DFT results

formula & space group & system & method & remark & ionisation energy [eV] \\
\hline
AgBSe2 & - & V_Se^{×} (4-fold site) in a sheet, supercell size: 32 atoms & DFT-r2SCAN & doubtful & 5.57 \\
Sn2GeSi & Pm & (010) surface, 10.6 Å film, hydrogen-capped & DFT-PBEsol & - & 4.56 \\
CsRb4F5 & C2/m & (010) surface, 8.0 Å film & DFT-HSE06 & - & 6.61 \\
In2AlAs2Sb & I-4m2 & (100) surface, 6.5 Å film & SCAN+rVV10 & - & 4.81 \\
PbGeI4 & C2/m, monoclinic & two-dimensional crystal, 1 layer thick & rVV10 & - & 6.27 \\
Cu2HgIn2S5 & Cm, monoclinic & (010) facet, 3.9 Å slab & DFT-PBEsol & - & 4.96 \\
YLuO3 & R3c, rhombohedral & (11-20) facet, 5.7 Å slab & DFT-HSE06 & - & 6.48 \\
Hf2ZrS3Se3 & P31m, trigonal & two-dimensional crystal, 3L & mTASK & doubtful & 6.26 \\